Relaxed structures from a DFT study of these cases:
- a 2-atom Sb cluster on α-cristobalite SiO2(101) with 2.4 OSiMe3 and 2.4 OH per nm²
- a single Sb adatom on α-cristobalite SiO2(101) with 2.4 OSiMe3 and 2.4 OH per nm²
- a 3-atom Sb cluster on α-cristobalite SiO2(101) with 2.4 OSiMe3 and 2.4 OH per nm²
- a 4-atom Sb cluster on α-cristobalite SiO2(101) with 2.4 OSiMe3 and 2.4 OH per nm²
- a 5-atom Sb cluster on α-cristobalite SiO2(101) with 2.4 OSiMe3 and 2.4 OH per nm²
- a 6-atom Sb cluster on α-cristobalite SiO2(101) with 2.4 OSiMe3 and 2.4 OH per nm²

They can include metastable forms and reference structures, such as a clean host or a free molecule. Learned potentials proposed many of the starting structures, and made any amorphous part.

A slab (C12H48O64Sb6Si36), relaxed in r2SCAN+rVV10 with the first 40 atoms held:
166
Lattice="12.8567 0 0 -2.0524 12.6918 0 0 0 30.6" pbc="T T F"
H 7.08 2.814 2
H 3.353 5.987 2
H -0.375 9.16 2
H 8.755 12.333 2
H 1.73 0.184 2.474
H 10.859 3.357 2.474
H 7.132 6.53 2.474
H 3.405 9.703 2.474
O 5.86 1.102 3.332
O 2.133 4.275 3.332
O 11.262 7.448 3.332
O 7.535 10.621 3.332
Si 6.589 2.542 3.355
Si 2.862 5.715 3.355
Si -0.866 8.888 3.355
Si 8.264 12.061 3.355
Si 2.254 0.294 3.843
O 9.266 0.518 3.774
Si 11.383 3.467 3.843
O 5.539 3.691 3.774
Si 7.656 6.64 3.843
O 1.812 6.864 3.774
Si 3.929 9.813 3.843
O 10.942 10.037 3.774
O 0 2.816 3.898
O 9.129 5.989 3.898
O 5.402 9.162 3.898
O 1.675 12.335 3.898
Si 5.232 0.017 4.345
O 2.383 1.84 4.29
Si 1.505 3.19 4.345
O 11.512 5.013 4.29
Si 10.634 6.363 4.345
O 7.785 8.186 4.29
Si 6.907 9.536 4.345
O 4.058 11.358 4.29
O 7.806 2.577 4.414
O 4.078 5.75 4.414
O 0.351 8.923 4.414
O 9.48 12.096 4.414
Si 9.103 1.722 4.833
Si 5.377 4.892 4.847
Si 1.647 8.068 4.842
O 10.411 2.67 4.867
O 6.681 5.846 4.866
O 2.957 9.015 4.867
Si 10.777 11.234 4.857
O -0.774 12.189 4.866
O 5.283 0.627 5.838
O 1.537 3.798 5.849
O 10.68 7.008 5.825
O 6.93 10.157 5.846
O 8.873 1.119 6.305
O 5.19 4.298 6.336
O 1.42 7.493 6.33
O 10.583 10.644 6.35
O 9.591 5.084 7.199
Si 4.832 0.21 7.328
O 0.487 1.895 7.31
Si 10.234 6.565 7.311
O 5.829 8.261 7.255
Si 6.489 9.734 7.343
O 2.099 11.435 7.281
Si 1.119 3.382 7.354
O 11.094 0.573 7.636
Si 9.602 1.172 7.739
O 3.604 6.937 7.694
O 7.371 3.786 7.775
Si 5.862 4.352 7.806
Si 2.11 7.538 7.787
O -0.127 10.1 7.808
Si -1.637 10.672 7.841
O 3.733 1.265 7.856
O 0.01 4.405 7.935
O 9.119 7.585 7.876
O 5.394 10.761 7.949
O 6.101 0.266 8.322
Si 12.54 0.889 8.293
O 9.708 2.688 8.296
O 2.395 3.453 8.344
Si 8.888 4.077 8.256
O 11.505 6.608 8.3
Si 5.077 7.253 8.273
Si 1.369 10.434 8.329
O 5.91 5.872 8.372
O 2.197 9.044 8.383
O 7.748 9.761 8.351
O -1.566 12.186 8.418
O 8.724 0.277 8.741
Si 3.636 2.541 8.843
O 4.984 3.432 8.794
O 1.242 6.621 8.779
O 10.324 9.752 8.821
Si -0.109 5.736 8.852
Si 8.978 8.853 8.877
Si 5.313 12.102 8.857
O 12.412 1.498 9.791
O 8.983 4.676 9.759
O 5.03 7.861 9.779
O 1.39 11.051 9.832
H 12.076 2.394 9.897
H 4.585 8.704 9.915
H 8.442 5.439 9.985
H 1.082 11.955 9.958
O 3.415 1.994 10.339
O -0.329 5.325 10.388
O 8.709 8.316 10.362
O 5.143 11.756 10.418
H 7.599 2.232 10.606
H -0.196 8.443 10.717
H 6.58 6.055 10.83
H 10.969 7.958 10.891
H 5.936 1.771 10.974
H 9.884 0.659 11.212
H 3.848 4.984 11.204
H 6.36 9.839 11.208
H 1.002 3.685 11.307
C 6.958 1.761 11.356
C -0.914 7.943 11.376
Si 7.545 0.033 11.737
H 5.233 4.031 11.737
C 7.16 6.265 11.73
H 2.087 6.811 11.665
Si 3.183 2.672 11.844
Si -0.31 6.234 11.791
Si 7.907 7.973 11.775
H 0.821 2.032 11.895
C 4.181 4.24 11.933
H 7.893 5.472 11.893
C 9.389 0.117 12.021
C 1.368 2.965 12.039
C 6.596 9.249 12.093
H 7.798 11.823 12.094
H 6.996 2.389 12.251
H -0.988 8.541 12.288
C 1.42 6.439 12.446
H 5.672 8.776 12.433
H 10.476 5.128 12.568
H 6.453 6.207 12.562
Sb -1.826 11.781 12.825
H 3.363 0.448 12.907
H 4.108 4.698 12.923
H 1.848 5.527 12.855
H 6.927 9.935 12.876
H 3.545 11.805 12.934
H 9.589 0.654 12.955
H 1.137 3.34 13.038
C 11.478 5.277 12.977
C 3.76 1.446 13.115
H 11.912 4.287 13.138
H 4.845 1.372 13.164
H 1.403 7.19 13.243
H 9.816 7.169 13.16
C 9.116 8 13.186
H 9.688 8.929 13.202
C 4.595 11.975 13.182
H 5.028 11.015 13.462
H 11.391 5.766 13.949
H 3.398 1.733 14.107
H 8.555 7.936 14.125
H 4.631 12.627 14.058
Sb 0.322 10.362 14.179
Sb 0.066 0.896 15.044
Sb 9.267 11.24 15.016
Sb -1.484 9.719 16.296
Sb 0.088 12.108 16.42

A slab (C12H48O64Sb6Si36), relaxed in r2SCAN+rVV10 with the first 40 atoms held:
166
Lattice="12.8567 0 0 -2.0524 12.6918 0 0 0 30.6" pbc="T T F"
H 7.08 2.814 2
H 3.353 5.987 2
H -0.375 9.16 2
H 8.755 12.333 2
H 1.73 0.184 2.474
H 10.859 3.357 2.474
H 7.132 6.53 2.474
H 3.405 9.703 2.474
O 5.86 1.102 3.332
O 2.133 4.275 3.332
O 11.262 7.448 3.332
O 7.535 10.621 3.332
Si 6.589 2.542 3.355
Si 2.862 5.715 3.355
Si -0.866 8.888 3.355
Si 8.264 12.061 3.355
Si 2.254 0.294 3.843
O 9.266 0.518 3.774
Si 11.383 3.467 3.843
O 5.539 3.691 3.774
Si 7.656 6.64 3.843
O 1.812 6.864 3.774
Si 3.929 9.813 3.843
O 10.942 10.037 3.774
O 0 2.816 3.898
O 9.129 5.989 3.898
O 5.402 9.162 3.898
O 1.675 12.335 3.898
Si 5.232 0.017 4.345
O 2.383 1.84 4.29
Si 1.505 3.19 4.345
O 11.512 5.013 4.29
Si 10.634 6.363 4.345
O 7.785 8.186 4.29
Si 6.907 9.536 4.345
O 4.058 11.358 4.29
O 7.806 2.577 4.414
O 4.078 5.75 4.414
O 0.351 8.923 4.414
O 9.48 12.096 4.414
Si 9.103 1.722 4.834
Si 5.378 4.893 4.846
Si 1.648 8.068 4.842
O 10.411 2.671 4.867
O 6.682 5.846 4.867
O 2.957 9.015 4.867
Si 10.777 11.234 4.857
O -0.774 12.189 4.866
O 5.28 0.629 5.838
O 1.536 3.797 5.85
O 10.677 7.01 5.824
O 6.929 10.158 5.845
O 8.875 1.118 6.306
O 5.191 4.298 6.335
O 1.425 7.491 6.331
O 10.585 10.642 6.35
O 9.618 5.073 7.201
Si 4.847 0.197 7.329
O 0.509 1.884 7.313
Si 10.25 6.558 7.313
O 5.859 8.245 7.259
Si 6.505 9.725 7.344
O 2.125 11.417 7.277
Si 1.134 3.373 7.358
O 11.106 0.574 7.622
Si 9.612 1.164 7.737
O 3.621 6.94 7.68
O 7.386 3.787 7.752
Si 5.873 4.341 7.8
Si 2.124 7.531 7.784
O -0.114 10.101 7.793
Si -1.627 10.666 7.837
O 3.741 1.235 7.879
O 9.133 7.566 7.897
O 0.025 4.386 7.956
O 5.406 10.74 7.961
O 6.126 0.259 8.31
Si 12.549 0.882 8.29
O 9.711 2.677 8.302
O 2.42 3.443 8.334
Si 8.898 4.071 8.251
O 11.534 6.606 8.285
Si 5.093 7.243 8.272
O 7.773 9.761 8.338
Si 1.38 10.426 8.324
O 5.914 5.855 8.381
O 2.201 9.033 8.39
O -1.562 12.177 8.421
O 8.746 0.255 8.738
Si 3.653 2.526 8.846
O 5.009 3.403 8.783
O 1.269 6.6 8.776
O 10.344 9.738 8.818
Si -0.091 5.73 8.855
Si 8.993 8.849 8.88
Si 5.328 12.09 8.857
O 12.413 1.49 9.788
O 8.978 4.67 9.754
O 5.042 7.852 9.777
O 1.394 11.049 9.824
H 12.065 2.381 9.892
H 4.617 8.706 9.907
H 1.08 11.951 9.946
H 8.438 5.436 9.973
O 3.43 2.004 10.35
O -0.326 5.344 10.395
O 8.709 8.334 10.37
O 5.148 11.752 10.417
H 7.662 2.216 10.609
H -0.174 8.462 10.683
H 5.978 1.8 10.936
H 6.623 6.055 10.901
H 10.989 7.988 10.866
H 3.83 5.031 11.089
H 9.902 0.507 11.245
C 6.989 1.765 11.344
H 1.001 3.705 11.284
C -0.893 7.975 11.349
H 6.404 9.889 11.251
H 5.231 4.11 11.637
Si 7.526 0.026 11.746
H 2.106 6.811 11.659
Si 3.201 2.738 11.832
C 4.18 4.321 11.842
Si -0.301 6.268 11.786
C 7.232 6.27 11.781
Si 7.929 7.998 11.795
H 0.853 2.058 11.896
H 7.989 5.494 11.909
C 1.381 3.003 12.027
C 9.361 0.073 12.089
C 6.568 9.227 12.101
H 7.021 2.398 12.236
H -0.964 8.588 12.253
H 5.625 8.715 12.306
H 7.732 11.78 12.291
C 1.428 6.466 12.445
H 10.469 5.207 12.585
H 6.558 6.189 12.639
H 4.12 4.818 12.813
H 1.841 5.558 12.878
Sb -1.742 11.849 12.862
H 3.458 11.874 12.878
H 3.398 0.583 13.035
H 9.547 0.705 12.964
H 1.142 3.386 13.021
C 11.478 5.335 12.983
H 6.809 9.846 12.968
H 11.894 4.337 13.142
H 4.899 1.504 13.168
C 3.814 1.587 13.155
H 1.416 7.235 13.224
H 9.889 7.307 13.174
C 9.15 8.104 13.191
H 9.678 9.06 13.176
C 4.51 11.975 13.151
H 4.883 10.981 13.398
H 11.411 5.828 13.956
H 3.494 1.95 14.137
H 8.607 8.039 14.139
Sb 0.435 10.369 14.1
H 4.564 12.589 14.054
Sb 0.28 0.923 15.12
Sb 9.428 11.302 15.11
Sb -1.301 9.719 16.275
Sb 0.326 12.072 16.382

A slab (C12H48O64Sb6Si36), relaxed in PBEsol with the first 40 atoms held:
166
Lattice="12.8567 0 0 -2.0524 12.6918 0 0 0 30.6" pbc="T T F"
H 7.08 2.814 2
H 3.353 5.987 2
H -0.375 9.16 2
H 8.755 12.333 2
H 1.73 0.184 2.474
H 10.859 3.357 2.474
H 7.132 6.53 2.474
H 3.405 9.703 2.474
O 5.86 1.102 3.332
O 2.133 4.275 3.332
O 11.262 7.448 3.332
O 7.535 10.621 3.332
Si 6.589 2.542 3.355
Si 2.862 5.715 3.355
Si -0.866 8.888 3.355
Si 8.264 12.061 3.355
Si 2.254 0.294 3.843
O 9.266 0.518 3.774
Si 11.383 3.467 3.843
O 5.539 3.691 3.774
Si 7.656 6.64 3.843
O 1.812 6.864 3.774
Si 3.929 9.813 3.843
O 10.942 10.037 3.774
O 0 2.816 3.898
O 9.129 5.989 3.898
O 5.402 9.162 3.898
O 1.675 12.335 3.898
Si 5.232 0.017 4.345
O 2.383 1.84 4.29
Si 1.505 3.19 4.345
O 11.512 5.013 4.29
Si 10.634 6.363 4.345
O 7.785 8.186 4.29
Si 6.907 9.536 4.345
O 4.058 11.358 4.29
O 7.806 2.577 4.414
O 4.078 5.75 4.414
O 0.351 8.923 4.414
O 9.48 12.096 4.414
Si 9.105 1.721 4.848
Si 1.65 8.069 4.849
O 10.417 2.671 4.884
Si 5.379 4.89 4.86
O 6.688 5.845 4.882
O 2.964 9.015 4.882
Si 10.78 11.234 4.867
O -0.768 12.192 4.882
O 5.3 0.629 5.849
O 10.69 6.99 5.843
O 1.513 3.794 5.865
O 6.947 10.147 5.858
O 8.866 1.128 6.333
O 1.409 7.495 6.342
O 5.175 4.3 6.358
O 10.583 10.644 6.367
O 9.635 5.047 7.246
O 2.136 11.398 7.248
Si 4.864 0.179 7.343
O 0.501 1.876 7.346
Si 10.271 6.537 7.341
O 5.9 8.208 7.274
Si 1.133 3.367 7.388
Si 6.531 9.698 7.362
O 3.635 6.937 7.644
O 11.095 0.572 7.653
Si 9.594 1.16 7.778
O 7.379 3.776 7.75
Si 5.862 4.332 7.831
Si 2.139 7.534 7.787
O -0.101 10.101 7.804
O 3.751 1.212 7.908
O 9.144 7.545 7.923
Si -1.617 10.668 7.856
O 0.032 4.37 8.044
O 5.411 10.704 7.971
Si 12.538 0.88 8.335
O 2.439 3.438 8.346
Si 8.877 4.068 8.302
O 11.549 6.599 8.333
Si 5.091 7.234 8.294
Si 1.399 10.432 8.332
O 6.126 0.218 8.359
O 9.685 2.664 8.387
O 5.901 5.838 8.444
O 2.221 9.033 8.414
O 7.795 9.75 8.372
O -1.562 12.175 8.465
O 8.744 0.231 8.786
O 5.02 3.38 8.833
O 1.305 6.597 8.799
O 10.372 9.726 8.849
Si 3.654 2.505 8.884
Si -0.064 5.738 8.923
Si 9.019 8.831 8.913
Si 5.335 12.04 8.899
O 12.398 1.478 9.844
O 8.909 4.669 9.813
O 4.983 7.858 9.794
O 1.437 11.075 9.828
H 12.021 2.371 9.926
H 4.61 8.753 9.874
H 1.137 11.995 9.931
H 8.509 5.541 9.968
O 3.393 1.969 10.382
O 8.757 8.302 10.407
O -0.27 5.427 10.497
O 5.168 11.636 10.454
H 0.256 8.567 10.606
H 7.705 2.094 10.858
H 11.381 8.287 10.918
H 6.005 1.653 11.15
C -0.468 8.185 11.345
H 9.962 0.189 11.399
H 0.969 3.646 11.538
H 2.44 6.699 11.534
C 7.024 1.59 11.563
H 4.023 4.803 11.57
H 6.407 9.797 11.554
H 7.145 5.892 11.741
Si -0.025 6.442 11.822
Si 5.489 12.515 11.854
H 0.755 1.939 12.006
Si 3.152 2.492 11.956
Si 8.213 8.122 11.974
H 5.746 8.225 12.048
H 5.306 3.696 12.116
H 8.879 5.684 12.13
C 1.345 2.85 12.2
H -0.402 8.849 12.224
C 6.562 8.94 12.225
C 7.316 12.488 12.24
C 4.249 3.971 12.255
C 7.99 6.303 12.322
C 1.759 6.428 12.357
H 7.051 2.16 12.507
H 7.686 11.482 12.488
H 3.091 0.156 12.8
H 2.062 5.451 12.758
H 9.695 9.919 12.848
H 3.46 11.538 12.899
H 10.705 5.764 12.953
H 9.559 0.446 13.112
H 4.694 0.884 13.087
C 3.615 1.085 13.081
C 9.463 8.878 13.133
H 1.171 3.156 13.248
C 11.778 5.752 13.197
H 1.891 7.173 13.161
H 10.408 8.314 13.165
C 4.503 11.701 13.209
H 4.124 4.345 13.286
H 6.497 9.298 13.266
H 12.069 4.707 13.403
H 7.725 6.185 13.387
H 4.933 10.722 13.472
H 3.309 1.337 14.113
H -0.928 6.334 14.123
H 4.499 12.325 14.119
H 9.043 8.897 14.153
Sb 12.321 2.128 15.619
Sb -1.32 11.306 15.611
Sb 9.082 12.167 16.074
Sb 2.787 3.73 16.453
Sb 0.35 4.664 16.847
Sb 1.553 1.11 16.942

A slab (C12H48O64Sb6Si36), relaxed in rev-vdW-DF2 with the first 40 atoms held:
166
Lattice="12.8567 0 0 -2.0524 12.6918 0 0 0 30.6" pbc="T T F"
H 7.08 2.814 2
H 3.353 5.987 2
H -0.375 9.16 2
H 8.755 12.333 2
H 1.73 0.184 2.474
H 10.859 3.357 2.474
H 7.132 6.53 2.474
H 3.405 9.703 2.474
O 5.86 1.102 3.332
O 2.133 4.275 3.332
O 11.262 7.448 3.332
O 7.535 10.621 3.332
Si 6.589 2.542 3.355
Si 2.862 5.715 3.355
Si -0.866 8.888 3.355
Si 8.264 12.061 3.355
Si 2.254 0.294 3.843
O 9.266 0.518 3.774
Si 11.383 3.467 3.843
O 5.539 3.691 3.774
Si 7.656 6.64 3.843
O 1.812 6.864 3.774
Si 3.929 9.813 3.843
O 10.942 10.037 3.774
O 0 2.816 3.898
O 9.129 5.989 3.898
O 5.402 9.162 3.898
O 1.675 12.335 3.898
Si 5.232 0.017 4.345
O 2.383 1.84 4.29
Si 1.505 3.19 4.345
O 11.512 5.013 4.29
Si 10.634 6.363 4.345
O 7.785 8.186 4.29
Si 6.907 9.536 4.345
O 4.058 11.358 4.29
O 7.806 2.577 4.414
O 4.078 5.75 4.414
O 0.351 8.923 4.414
O 9.48 12.096 4.414
Si 9.104 1.72 4.85
O 10.419 2.671 4.893
Si 5.378 4.887 4.868
O 6.689 5.846 4.893
Si 1.649 8.065 4.858
O 2.965 9.016 4.893
Si 10.779 11.23 4.876
O -0.766 12.191 4.892
O 5.288 0.635 5.849
O 10.687 7.009 5.838
O 1.527 3.807 5.861
O 6.923 10.155 5.863
O 8.857 1.112 6.328
O 1.406 7.475 6.348
O 5.176 4.281 6.363
O 10.578 10.625 6.373
O 9.566 5.081 7.218
Si 4.808 0.211 7.339
O 0.46 1.892 7.32
Si 10.216 6.571 7.327
O 5.821 8.245 7.29
O 2.078 11.424 7.272
Si 1.091 3.389 7.372
Si 6.468 9.735 7.369
O 11.081 0.53 7.666
O 3.606 6.881 7.707
Si 9.591 1.159 7.772
O 7.363 3.726 7.801
Si 5.853 4.321 7.844
Si 2.116 7.516 7.808
O 3.687 1.266 7.854
O 9.084 7.601 7.87
O -0.126 10.054 7.851
Si -1.635 10.656 7.874
O -0.034 4.411 7.958
O 5.35 10.761 7.968
Si 12.532 0.875 8.324
O 9.726 2.68 8.344
Si 8.878 4.067 8.293
Si 5.075 7.221 8.316
O 6.059 0.276 8.373
O 2.362 3.471 8.384
O 5.935 5.845 8.422
O 11.473 6.625 8.353
O 2.236 9.032 8.403
O 7.719 9.785 8.404
Si 1.381 10.419 8.356
O -1.539 12.181 8.448
O 8.699 0.277 8.786
O 4.963 3.41 8.848
O 1.235 6.619 8.822
Si 3.595 2.527 8.878
Si -0.131 5.74 8.899
Si 8.953 8.852 8.911
O 10.309 9.755 8.871
Si 5.278 12.098 8.902
O 12.4 1.482 9.834
O 8.955 4.676 9.806
O 4.998 7.817 9.836
H 11.986 2.356 9.935
O 1.431 11.042 9.865
H 8.504 5.52 9.977
H 4.545 8.669 9.96
H 1.102 11.947 10.004
O 3.348 1.946 10.368
O 8.688 8.266 10.389
O -0.339 5.338 10.451
O 5.12 11.749 10.475
H 7.743 2.258 10.715
H 0.022 8.448 10.682
H 11.137 8.169 10.91
H 6.048 1.822 11.019
H 9.98 0.418 11.156
H 3.74 4.915 11.326
H 6.671 6.026 11.292
H 6.368 9.882 11.295
C 7.064 1.779 11.437
C -0.735 8.057 11.38
H 0.825 3.471 11.494
Si 7.602 0.021 11.797
H 5.149 3.963 11.839
Si -0.309 6.297 11.84
Si 3.112 2.562 11.917
H 2.142 6.707 11.853
Si 7.982 8.06 11.895
C 9.46 0.023 12.041
C 4.086 4.156 12.045
H 0.771 1.797 12.093
H 8.196 5.536 12.094
C 7.399 6.291 12.075
C 6.518 9.193 12.134
C 1.281 2.766 12.203
H 5.592 8.615 12.26
H -0.708 8.7 12.274
H 7.821 11.722 12.263
H 7.085 2.39 12.354
H 10.341 5.389 12.544
C 1.403 6.353 12.588
H 3.364 0.293 12.913
H 9.71 0.685 12.889
H 1.74 5.388 12.983
C 11.345 5.444 12.989
H 6.862 6.218 13.036
H 9.641 9.495 13.049
H 6.671 9.791 13.043
H 3.62 11.761 13.045
H 4.854 1.245 13.126
C 3.759 1.299 13.129
H 4.01 4.594 13.053
H 1.1 3.134 13.227
H 11.689 4.411 13.16
H 10.092 7.787 13.239
C 9.246 8.48 13.205
C 4.666 11.999 13.284
H 1.396 7.073 13.424
H 5.146 11.077 13.636
H 11.271 5.94 13.968
H 6.721 0.024 14.12
H 3.438 1.57 14.148
H 8.755 8.467 14.192
Sb -1.327 11.573 14.947
Sb 11.654 2.093 15.484
Sb 8.98 11.877 15.654
Sb 1.818 4.243 16.36
Sb 1.156 1.341 16.558
Sb -0.737 4.618 17.001

A slab (C12H48O64Sb6Si36), relaxed in PBEsol with the first 40 atoms held:
166
Lattice="12.8567 0 0 -2.0524 12.6918 0 0 0 30.6" pbc="T T F"
H 7.08 2.814 2
H 3.353 5.987 2
H -0.375 9.16 2
H 8.755 12.333 2
H 1.73 0.184 2.474
H 10.859 3.357 2.474
H 7.132 6.53 2.474
H 3.405 9.703 2.474
O 5.86 1.102 3.332
O 2.133 4.275 3.332
O 11.262 7.448 3.332
O 7.535 10.621 3.332
Si 6.589 2.542 3.355
Si 2.862 5.715 3.355
Si -0.866 8.888 3.355
Si 8.264 12.061 3.355
Si 2.254 0.294 3.843
O 9.266 0.518 3.774
Si 11.383 3.467 3.843
O 5.539 3.691 3.774
Si 7.656 6.64 3.843
O 1.812 6.864 3.774
Si 3.929 9.813 3.843
O 10.942 10.037 3.774
O 0 2.816 3.898
O 9.129 5.989 3.898
O 5.402 9.162 3.898
O 1.675 12.335 3.898
Si 5.232 0.017 4.345
O 2.383 1.84 4.29
Si 1.505 3.19 4.345
O 11.512 5.013 4.29
Si 10.634 6.363 4.345
O 7.785 8.186 4.29
Si 6.907 9.536 4.345
O 4.058 11.358 4.29
O 7.806 2.577 4.414
O 4.078 5.75 4.414
O 0.351 8.923 4.414
O 9.48 12.096 4.414
Si 9.105 1.721 4.846
O 10.416 2.671 4.883
Si 5.38 4.89 4.86
O 6.687 5.846 4.882
Si 1.651 8.068 4.852
O 2.963 9.017 4.882
Si 10.78 11.234 4.866
O -0.768 12.192 4.881
O 5.29 0.633 5.847
O 10.678 6.996 5.841
O 1.52 3.796 5.862
O 6.94 10.148 5.859
O 8.865 1.117 6.326
O 1.425 7.494 6.348
O 5.183 4.3 6.359
O 10.583 10.644 6.366
O 9.613 5.062 7.243
Si 4.856 0.195 7.346
O 0.493 1.885 7.34
Si 10.253 6.55 7.341
O 5.875 8.229 7.286
O 2.131 11.413 7.269
Si 1.127 3.376 7.383
Si 6.521 9.714 7.367
O 11.099 0.553 7.638
O 3.631 6.934 7.699
Si 9.606 1.159 7.763
O 7.378 3.764 7.772
Si 5.865 4.335 7.833
Si 2.134 7.539 7.805
O -0.104 10.098 7.806
O 3.746 1.231 7.91
O 9.133 7.562 7.928
Si -1.618 10.671 7.856
O 0.024 4.389 8.013
O 5.412 10.732 7.98
O 6.127 0.249 8.349
Si 12.536 0.88 8.325
O 9.719 2.671 8.345
Si 8.886 4.061 8.298
O 11.536 6.613 8.325
Si 5.099 7.24 8.315
Si 1.391 10.437 8.343
O 2.424 3.449 8.352
O 5.921 5.846 8.436
O 2.221 9.042 8.42
O 7.785 9.763 8.377
O -1.552 12.181 8.457
O 8.745 0.258 8.788
O 5.007 3.403 8.839
O 1.28 6.616 8.815
O 10.365 9.738 8.85
Si 3.644 2.523 8.889
Si -0.083 5.744 8.911
Si 9.01 8.846 8.92
Si 5.333 12.074 8.898
O 12.383 1.478 9.832
O 8.946 4.634 9.817
O 5.038 7.846 9.826
O 1.413 11.072 9.843
H 12.014 2.374 9.912
H 4.655 8.734 9.934
H 1.111 11.992 9.941
H 8.409 5.414 10.037
O 3.389 1.987 10.389
O 8.758 8.344 10.426
O -0.307 5.389 10.469
O 5.154 11.697 10.459
H 0.009 8.535 10.748
H 7.623 2.175 10.832
H 11.143 8.162 11.026
H 5.928 1.71 11.121
H 6.727 6.048 11.134
H 9.896 0.444 11.412
H 6.436 9.901 11.378
C 6.946 1.664 11.536
H 0.941 3.653 11.475
C -0.705 8.081 11.455
H 3.93 4.84 11.586
H 2.246 6.745 11.636
Si 5.452 12.605 11.846
H 0.716 1.949 11.945
Si -0.187 6.338 11.855
Si 8.028 8.038 11.894
Si 3.11 2.515 11.955
H 8.222 5.517 11.998
C 7.424 6.274 11.959
H 5.241 3.763 12.125
C 1.298 2.862 12.153
C 6.577 9.166 12.183
C 7.281 12.652 12.226
C 4.178 4.011 12.268
H 5.647 8.582 12.268
H -0.678 8.693 12.375
H 7.711 11.655 12.396
H 6.963 2.239 12.477
C 1.577 6.424 12.45
H 3.1 0.17 12.768
H 10.553 5.396 12.771
H 1.948 5.469 12.848
H 6.837 6.163 12.888
H 3.439 11.626 12.916
H 9.49 0.555 13.145
H 4.657 0.952 13.143
C 3.571 1.115 13.092
C 11.595 5.482 13.115
H 6.725 9.718 13.126
H 1.086 3.168 13.192
H 10.108 7.605 13.226
H 9.682 9.339 13.218
C 4.487 11.786 13.212
H 4.049 4.38 13.299
H 11.972 4.461 13.29
H 1.646 7.178 13.253
C 9.271 8.315 13.253
H 4.915 10.805 13.465
Sb 10.847 12.075 13.671
H 3.21 1.324 14.114
H 11.601 6.013 14.08
H 4.494 12.403 14.125
H 8.758 8.2 14.224
Sb 0.032 10.481 14.968
Sb 9.024 11.483 15.78
Sb -0.095 1.084 15.958
Sb 11.052 9.874 17.064
Sb -0.123 12.172 17.259
